Calculated properties

trivalent carbon defect bonded to three silicon atoms near the interface of SiO₂ on the polar faces of 4H-SiC, 0.8 Å into the 4H-SiC from interface 2, the C face, (000-1), of 4H-SiC against SiO2, total charge +1, reaction: C-F → bare C + F in a nearby bond; r2SCAN (remark: one path at one site in one model; not checked against measurements); energy of the transition state relative to the neutral passivated site alone and a hole at the valence edge of 4H-SiC 3.70 eV; energy of the final state relative to the neutral passivated site alone and a hole at the valence edge of 4H-SiC 3.48 eV